Computed values

Calculations on tetragonal beryllium magnesium tin arsenide (BeMgSn2As4) (space group #121) with HSE06 (remark: doubtful) yield a mean electron mass of 0.14 electron masses. With HSE06, we obtain for monoclinic Al2Ga4SbAs5 (space group #5) a volume of 19.4 Å³ per atom.